Simulation summary

* ordered Al0.5In0.5P (Cm): LAK (remark: doubtful: it includes the strain energy of another functional's geometry) ΔE_mix vs. P63mc InP and P63mc AlP 27.66 meV/atom
* ordered Al0.75In0.25P (Cm): GFN1-xTB (tight binding) ΔE_mix vs. P63mc InP and P63mc AlP -131.3 meV/atom